1. β-N4Si3 [P63/m], point defect Rh_Si: DD-RSH-CAM (remark: less sure for a partly filled d or f shell) donor level (+/0) above E_v 1.55 eV, donor level (+/0) below E_c 5.33 eV, acceptor level (0/-) above E_v 2.48 eV, acceptor level (0/-) below E_c 4.41 eV, double acceptor level (-/2-) above E_v 3.57 eV, double acceptor level (-/2-) below E_c 3.31 eV